First-principles data

trigonal Y₂O₂Se [P-3m1] / r²SCAN+rVV10 / frequency of the highest optical mode at q = 0 neglecting LO–TO splitting 468 cm^-1 / differential Raman cross-section per unit volume of the most intense peak between 120 and 400 cm⁻¹ 112.5 10⁻⁹ per cm and steradian / Raman area ratio A_peak/A_total (strongest peak within 120–400 cm⁻¹ over full spectrum) 30 % / differential Raman cross-section per unit volume summed over all non-LO lines between 120 and 400 cm⁻¹ 191.7 10⁻⁹ per cm and steradian
orthorhombic RbDy₂Cl₇ [Pnma] / r²SCAN+rVV10 / frequency of the highest optical mode at q = 0 neglecting LO–TO splitting 280 cm^-1 / frequency of the most intense Raman mode in the 120–400 cm⁻¹ range 269 cm^-1 / differential Raman cross-section per unit volume of the most intense peak between 120 and 400 cm⁻¹ 59.2 10⁻⁹ per cm and steradian / Raman area ratio A_peak/A_total (strongest peak within 120–400 cm⁻¹ over full spectrum) 35 % / differential Raman cross-section per unit volume summed over all non-LO lines between 120 and 400 cm⁻¹ 155.8 10⁻⁹ per cm and steradian
monoclinic ZnCrF₅ [C2/c] / r²SCAN+U / frequency of the highest optical mode at q = 0 neglecting LO–TO splitting 681 cm^-1 / strength of the most intense infrared absorption line normalised to the summed strength of all lines 29 % / IR intensity of the strongest mode 653 km/mol per formula unit / total IR intensity per unit volume 26.71 km/mol per Å³ / position of the strongest IR band 590 cm^-1
tetragonal LaCoGe₃ [I4mm] / r²SCAN / frequency of the highest optical mode at q = 0 neglecting LO–TO splitting 269 cm^-1 / frequency of the lowest-lying optical mode 105 cm^-1 / La vibrational wavenumber (in phase with its own images) 109.9 cm^-1
monoclinic LuMoO₄ [C2/c] / r²SCAN / frequency of the highest optical mode at q = 0 neglecting LO–TO splitting 810 cm^-1
orthorhombic BaCu₂O₃ [Cmmm] / r²SCAN+U / frequency of the highest optical mode at q = 0 neglecting LO–TO splitting 583 cm^-1 / strength of the most intense infrared absorption line normalised to the summed strength of all lines 36 % / IR intensity of the strongest mode 1194 km/mol per formula unit / total IR intensity per unit volume 37.33 km/mol per Å³ / position of the strongest IR band 446 cm^-1
MnPtF6 [R-3] / r²SCAN / frequency of the highest optical mode at q = 0 neglecting LO–TO splitting 548 cm^-1 / strength of the most intense infrared absorption line normalised to the summed strength of all lines 49 % / IR intensity of the strongest mode 1063 km/mol per formula unit / total IR intensity per unit volume 20.34 km/mol per Å³ / position of the strongest IR band 546 cm^-1
orthorhombic Al₄CO₄ [Cmc2₁] / r²SCAN+rVV10 / frequency of the highest optical mode at q = 0 neglecting LO–TO splitting 923 cm^-1 / differential Raman cross-section per unit volume of the most intense peak between 700 and 1400 cm⁻¹ 2.83 10⁻⁹ per cm and steradian / Raman area ratio A_peak/A_total (strongest peak within 700–1400 cm⁻¹ over full spectrum) 4 % / differential Raman cross-section per unit volume summed over all non-LO lines between 700 and 1400 cm⁻¹ 14.8 10⁻⁹ per cm and steradian